| Formula | Case | Method | Remark | Direct MPE hole capture cross section at 150 K (initial charge 0) [cm²] | Direct MPE hole capture cross section at 450 K (initial charge 0) [cm²] | Direct multiphonon hole capture coefficient at 300 K for the defect in charge state 0 [cm³/s] | E_a(σ_p) near 300 K, q = 0 before capture [eV] |
|---|---|---|---|---|---|---|---|
| Si | F-Pt pair (Fᵢ–Pt_Si), total magnetic moment 0 μB for q = +1 and 1 μB for q = 0, metastable configuration at q = +1 | HSE06 + one-dimensional multiphonon theory | from an extrapolated curve; other routes probably dominate; such values missed their lab check badly, and real capture can be far faster | 9.5e-23 | 6.5e-19 | 3.6e-13 | 0.22 |